Calculated properties

According to r²SCAN, Zn3Si (space group P63/mmc) has a density of states within about 0.2 eV of the Fermi level of 0.351 states/eV per atom.
At the MS-PBEl level, MgFeNi2C (space group P4/mmm) shows a density of states within about 0.2 eV of the Fermi level of 0.625 states/eV per atom, a spin polarisation near the Fermi level of 42.12 % and a largest spin moment on one atom of 1.794 μB.